We ran DD-PBE0 on HSE06 geometries on the germanium–vacancy pair in diamond cubic silicon in Fd-3m (charge -1, spin 3/2, about C3v symmetry, nucleus: Si with 3 Si at 2.36 to 2.37 Å, with the most spin, mean of 3 alike) (remark: the ground state is unsure; the isotropic part lacks core polarization) and found that its ²⁹Si isotropic hf coupling (Axx + Ayy + Azz)/3 is -140 MHz and its anisotropic HF interaction constant b for ²⁹Si (defined by A∥ = a + 2b) is -13.7 MHz.